formula, space group, system, method, remark, result
MnFe2Co2Ni7, Amm2, -, SevenNet-0 (machine-learned potential), -, heat of formation -0.02 eV atom⁻¹
WMoSe4, -, "sheet, on the lattice of WMoS4", PBE, -, computed band-gap energy 1.35 eV
Mn7FeNi8, Fmmm, -, PBE, -, magnetic moment per atom 2.15 Bohr magnetons per atom
MnFeCo2Pt2Ni2, P4/mmm, "(001) biaxial strain, ε = +2.4%", PBE, -, a-axis lattice constant 3.867 angstrom; unit cell dimension c 13.67 angstrom; ρ_calc 11.97 g/cm^3; mean NN distance 2.519 angstrom; shortest Mn nearest-neighbour distance 2.528 angstrom; first-shell Mn bond distance (max.) 2.734 angstrom
Sr2HfZrO6, Fm-3m, -, MACE-MPA-0+D3(BJ) (machine-learned potential), -, heat of formation -3.52 eV atom⁻¹
CaMgH4, P2_1/m, "(010) biaxial strain, ε = -1.5%", PET-OMat-S (machine-learned potential), -, lowest zone-centre optic mode frequency (negative when imaginary) 102.5 1/cm
SnGeO4, P321, at p = 0.5 GPa, PBE0@PBE, -, computed band-gap energy 4.74 eV
LuTaO4, Cmmm, -, PBE, -, lowest zone-centre optic mode frequency (negative when imaginary) -105.4 1/cm
Ti3ZrO8, Pmm2, -, r²SCAN+rVV10, -, hole effective mass m_h* harmonically averaged over directions 1.483 m_e
TaMoW2, P2/m, -, SevenNet-0 (machine-learned potential), -, K_0 262 GPa
TaSiCSn, P3m1, -, PBE, -, DOS within ~0.4 eV of E_F 0.669 states/eV per atom
C, -, 2D form, PBEsol, doubtful, work function 4.31 eV
SbFeO3, R3c, shear strain of +1.5% between the [11-20] and [0001] directions, PBE, -, maximum site-projected spin moment 3.683 Bohr magnetons
BiGaO3, C2/m, uniaxial [001] strain of -0.8%, HSE06@PBE, -, computed smallest valence-to-conduction band gap at the same k-point 2.738 eV
ScAlN2, P3m1, at p = 5 GPa, HSEsol, -, computed band-gap energy 4.62 eV
TiSiO4, P2, uniaxial [010] strain of +0.8%, PBEsol, -, a-axis lattice constant 5.825 angstrom; unit-cell parameter b 5.373 angstrom; unit cell dimension c 9.227 angstrom; ρ_calc 2.414 g/cm^3; mean NN distance 1.676 angstrom; shortest O nearest-neighbour distance 1.625 angstrom